* CoAg [Cmmm, orthorhombic]: GGA-PBEsol DOS near E_F (about ±0.2 eV) 1.161 states/eV per atom, average Fermi velocity 3.080 10⁵ m/s, spin polarization around the Fermi energy -75.48 %, highest spin magnetic moment among all atomic sites 1.744 Bohr magnetons